Calculated properties

We ran r²SCAN+D4 on CsH2I (Pmmn) and found that its conduction-band effective mass is 1.15 m_0.
We ran r²SCAN+SOC on Ti6PtSn2 (P-62m) and found that its E_f is -0.49 eV atom⁻¹.
We ran r²SCAN+rVV10 on Hf3Mn2In (Cmmm) (remark: doubtful: a missing or small moment may come from starting with too little spin, or none) and found that its N(E) within ~0.2 eV of EF is 0.683 states/eV per atom.
When Ti2RuNiAl2 (P-6m2) is calculated with GGA-PBEsol, the E_f is -0.51 eV atom⁻¹.
When TiNbFe (Imma) is calculated with HSE06, the N(E) within ~0.2 eV of EF is 0.616 states/eV per atom, the modulus of rigidity (Hill average) is 75.47 GPa, the polycrystalline Young's modulus (Hill) is 199.3 GPa, the Voigt-Reuss-Hill Poisson ratio ν_VRH is 0.321, the polycrystalline longitudinal sound velocity is 6.299 km/s and the transverse elastic wave velocity in the polycrystal is 3.237 km/s.
When V6Mo3MnCr2 (Cmmm) (uniaxially strained by +2.4% along [010], zero transverse strain) is calculated with r²SCAN (remark: without LO-TO splitting), the highest optical phonon frequency at Γ is 333 1/cm.
When SrCe3Hg4 (Im-3m) is calculated with GGA-PBEsol, the cell volume per atom is 27.2 Å3/atom.
We ran GGA-PBEsol on Sr2MoH2 (Fmmm) and found that its calculated bandgap is 0.00 eV.
When layered perovskite K2SrTa2O7 (external pressure of 3 GPa) is calculated with r²SCAN, the lowest optical phonon frequency at Γ (imaginary shown as negative) is 69.43 1/cm, the one-third of the trace of the high-frequency dielectric tensor is 3.866, the polarization-averaged long-wavelength refractive index is 1.966 and the refractive index difference ne − no is -0.102.
We ran BLYP on FeSn2 (I4/mcm) (remark: not the ground state) and found that its N(E) within ~0.4 eV of EF is 0.643 states/eV per atom, its degree of spin polarisation around EF is -25.53 % and its largest atomic spin magnetic moment is 1.773 Bohr magnetons. When FeSn2 (I4/mcm) is measured, the ordered moment is 1.64 μB (C16 (CuAl2 type), for Fe, 5 K).
We ran vdW-DF3-opt2 on BaAuGe3 (I4mm) and found that its cell volume per atom is 22.7 Å3/atom.
We ran HSE06 on Cd4STe3 (Pmm2) and found that its calculated bandgap is 1.34 eV.
We ran r²SCAN on LiSrAs (P63/mmc) and found that its conduction-band effective mass is 0.43 m_0.
We ran PET-MAD-S 1.6 (machine-learned potential) on RaMgPH (P3m1) and found that its modulus of rigidity (Hill average) is 18.65 GPa, its polycrystalline Young's modulus (Hill) is 48.80 GPa, its C11 is 79.13 GPa, its C12 is 37.27 GPa, its C13 is 30.27 GPa and its C33 is 46.32 GPa.
When KTlS (P3m1) is calculated with PBEsol+D3(BJ), the E_f is -0.89 eV atom⁻¹.
When Mn3Pd2PtNi6 (C2/m) is calculated with GGA-PBEsol, the N(E) within ~0.4 eV of EF is 1.090 states/eV per atom, the degree of spin polarisation around EF is 13.00 %, the modulus of rigidity (Hill average) is 98.89 GPa, the polycrystalline Young's modulus (Hill) is 254.7 GPa, the maximum phonon frequency at Γ (simulation cell) is 281.2 1/cm and the largest atomic spin magnetic moment is 3.356 Bohr magnetons.